Calculated properties

PBE+D3(BJ) predicts that ordered In₀.₇₅Ga₀.₂₅Te₀.₅Se₀.₅ [P3m1, no. 156] has a formation energy of -0.4 eV/atom.
r2SCAN meta-GGA predicts that ordered Zr₀.₂₅Ti₀.₇₅O₂ [P2/m, no. 10] (-2% (010) biaxial strain) has a lowest optical phonon at the zone centre (negative if imaginary) of -107.9 cm⁻¹, a mean electronic relative permittivity of 6.425 and a long-wavelength refractive index (mean over directions) of 2.535.
PBE+rVV10L gives GaGe2SbTe5 [P3m1] (-0.75% biaxial strain in the (0001) plane) a density of states within about 0.2 eV of the Fermi level of 0.341 states/eV per atom.
r2SCAN meta-GGA predicts that NiCd₄ [Im3̄m, no. 229] (remark: doubtful) has a density of states within about 0.2 eV of the Fermi level of 0.320 states/eV per atom.